{"compound": "non-centrosymmetric orthorhombic Pca21 HfO₂ with S on 6.25% of the anion positions", "system": "shift-across path via Pbcm (O crosses the cation planes), homogeneous reversal, Hf₃₂O₆₀S₄ cell, zero stress", "method": "DFT (r2SCAN)", "remark": "not checked against measurements", "energy barrier for polarization reversal [meV per formula unit]": 98.7, "energy offset of the reversed-polarization state from the starting state, without dopant migration [meV per formula unit]": -0.1, "Ps along c (ΔP/2) [μC/cm²]": 56.5}
{"compound": "m-HfO₂", "system": "carbon-scandium pair (C(O)–Sc(Hf)), charge state +1, S = 1, O site with 3 Hf neighbors at 2.08 Å on average, approximate C1 symmetry", "method": "r2SCAN on HSE06 geometries", "remark": "such values missed their lab check; the ground state is unsure; not corrected for spin contamination", "ZFS parameter D (spin-spin only) [MHz]": 17188, "unsigned ZFS E value (electron spin dipolar term only) [MHz]": 159}
{"compound": "InGaZnO₄", "space_group": "#10", "system": "tin-vacancy pair (Sn(Ga)–Vac(Zn)), ordered cations, spin moment of 1 μB in the +2 charge state and 0 μB in the +1 charge state", "method": "DD-r2SCAN", "remark": "one charge is never the lowest (negative U)", "total mass-weighted distortion ΔQ (+2/+1) [amu^½ Å]": 3.19, "largest shift in atomic position between the relaxed +2 and +1 charge states [Å]": 0.29}
{"compound": "intermediate formed during Si–Ge scission of the SiGe model cluster Si(GeH₃)(OH)₂-GeH₃ by aqueous HF", "system": "1 further explicit water, etchant at 1 mol/L, associative path; at this point: adduct", "method": "B3LYP-D4/C-PCM", "Si(central)–Ge(leaving) bond length [Å]": 2.397, "length of the new Si-F bond [Å]": 1.756, "angle subtended at the central atom by the added group and the leaving group [°]": 89}
{"compound": "interstitial H near the interface of SiO2 on Si(111)", "system": "3.4 Å into the amorphous SiO2 from interface 1, bonded to 1 O at charge +1, bonded to 1 Si at charge -1", "method": "TASK", "remark": "one site in one model; shallow levels aren't counted; includes a wider rearrangement of the stack; its rebonding leaves an atom further out short of a bond", "thermodynamically stable charge state with the Fermi level at the Si valence band maximum [e]": 1, "stable charge q with the Fermi energy at the bottom of the Si conduction band [e]": -1}
{"compound": "free sheet of graphene", "system": "one impact of a neutral 25 eV Ar atom, incident along the normal, on a line that passes 0.76 Å from C at the top and 0.86 Å from C at the top, slab at 0 K", "method": "r2SCAN molecular dynamics", "remark": "one trajectory, not a mean", "max. Ar depth relative to the highest host atom (positive below, negative above) [Å]": -0.82, "minimum projectile–C separation during the impact [Å]": 1.71, "largest recoil energy imparted to any one carbon atom of the target [eV]": 3.38}
{"compound": "amorphous oxide with a metal composition of In:Ga:Zn = 3:2:1", "system": "In atom (bonded to 5 O and 1 H; to 5 O without the defect; 2.02 Å from the defect) at an O vacancy with one H 2.4 Å away (charge -1; as H on metal; the missing O was bonded to 1 In, 1 Ga and 2 Zn; the metals nearest to the vacant site are In at 1.7 Å, In at 1.9 Å, Ga at 2.5 Å, In at 2.5 Å and In at 3.4 Å)", "method": "LAK on r2SCAN geometries", "remark": "such values missed their lab check, which had only other elements; a learned potential made the glass; it may ionize in a larger cell; metals trap two of the electrons, and in HSE06 such forms are almost never as stable as charge +1; the sign means little, as η is near 1", "nuclear quadrupole interaction constant C_Q(¹¹⁵In) [MHz]": 216}
{"compound": "AlH(CH3) adsorbed on Al-terminated θ-CuAl2(001) precovered with 2.2 Me-amd per nm²", "system": "1.83 nm² cell, Me-amd: N,N'-dimethylacetamidinate", "method": "r2SCAN+rVV10//rev-vdW-DF2", "remark": "the same calculation in rev-vdW-DF2 missed its lab check on clean surfaces; the layer has a lower arrangement that the search missed", "energy of formation from Al(s) and CH₄(g) [eV]": -0.10}
{"compound": "the reaction RuF5* → RuF4* + F* on Al-terminated RuAl(100) precovered with 2.8 CH3CH(CH2)CH3 per nm²", "system": "1.07 nm² cell", "method": "rev-vdW-DF2", "remark": "this method missed its lab check on clean surfaces' barriers; any barrier to entering the layer is left out", "TS energy vs. gas-phase reactant [eV]": -7.84}
{"compound": "*CH₃OH → *CH₃O + *H on CO*-precovered Mo(110), 7.1 CO* nm⁻²", "system": "supercell area of 1.12 nm²", "method": "rev-vdW-DF2", "remark": "the barrier may be too high, as the path starts above the reactants' lowest state", "transition-state O–H bond length for the bond being broken [Å]": 1.20, "magnitude of the imaginary frequency at the transition state in the rigid-slab approximation [cm^-1]": 1162, "q_ads(TS), net Bader charge [e]": -0.27, "zero-point energy contribution to the forward activation barrier [eV]": -0.19}
{"compound": "reaction Ru(cymene)(chd)* → Ru(cyclo[CH2CHCHCHCHCH])(cymene)* + H* on Ru(0001) precovered with 5.7 CO per nm²", "system": "1.59 nm² cell, chd: 1,3-cyclohexadiene, cymene: p-cymene", "method": "rev-vdW-DF2", "remark": "this method missed its lab check on clean surfaces' barriers", "transition-state energy relative to the adsorbed reactant [eV]": 0.64, "coverage-induced shift of the transition-state energy from its clean-surface value, both relative to the gas phase [eV]": -0.39}
{"compound": "α-quartz SiO₂", "system": "sulfur-oxygen pair (S(O)–Oᵢ), charge -1, spin 1/2, about C1 symmetry, nucleus: O with 2 Si at 1.61 to 1.62 Å, 2.8 Å from the atom with the most spin", "method": "r2SCAN on HSE06 geometries", "remark": "this charge is never the stable one; in a test radical the isotropic part was over 25% off the all-electron value", "¹⁷O A_iso [MHz]": -6.50, "¹⁷O dipolar hyperfine coupling T (A∥ = a_iso + 2T) [MHz]": -2.85}
{"compound": "amorphous In-Ga-Zn oxide (In:Ga:Zn = 1:3:6)", "system": "O atom (bonded to 1 In, 1 Ga and 2 Zn; 3.56 Å from the defect) at interstitial H (charge +1; as a hydroxyl; nearest metals Ga at 2.4 Å, Ga at 2.5 Å, Zn at 2.8 Å, In at 3.4 Å and Zn at 3.5 Å)", "method": "LAK on r2SCAN geometries", "remark": "such values missed their lab check; a learned potential made the glass; the sign means little, as η is near 1", "C_Q (e²qQ/h) of ¹⁷O [MHz]": -3.02}
{"compound": "H₂O₂/HCl oxidation of the Ge-Ge bond in Ge(GeH₃)₂(OH)-GeH₃, a cluster model of germanium, in water", "system": "3 extra waters included explicitly, relative to the preassociated etchant at 1 M, single-step oxidation path", "method": "r2SCAN-D4/SMD//B3LYP-D4", "remark": "this method missed its lab check; another saddle is lower in this method; ωB97M-V's barriers for Ge and SiGe are far above those from measured etch rates", "ΔG‡(25 °C, largest rise from reactants or any earlier minimum) [kJ mol⁻¹]": 115.8, "log10 of the reaction rate per bond in 1/s from the Eyring equation at 25 °C with the preassociated etchant complex at 1 M": -7.5}
{"compound": "bare Ag(100) surface", "system": "recoil ejection of Ag from the surface, E_recoil = 3.781 eV, directed along the outward normal, on the topmost Ag (8 Ag–Ag bonds to the slab), A_cell = 1.33 nm², T = 0 K, single run", "method": "r2SCAN molecular dynamics", "restoring force on Ag at 204.38 fs [eV/Å]": 0.61, "restoring force on Ag at 264.38 fs [eV/Å]": 0.26}
{"compound": "hafnon (HfSiO₄)", "system": "fluorine-lanthanum pair (F(O)–La(Hf)), charge -1, spin 1/2, about Cs symmetry, nucleus: O with 1 Si at 1.65 Å and 2 Hf at 2.08 to 2.27 Å, 1.65 Å from the atom with the most spin, mean of 2 alike", "method": "hybrid DFT (HSE06)", "remark": "this charge is never the stable one", "¹⁷O principal hyperfine coupling constant (smallest in magnitude) [MHz]": -48.8, "intermediate-magnitude principal value of the ¹⁷O hyperfine tensor [MHz]": -49.2, "¹⁷O principal hyperfine coupling constant (largest in magnitude) [MHz]": -73.9, "core spin-polarisation contribution to A_iso(¹⁷O) [MHz]": 5.66}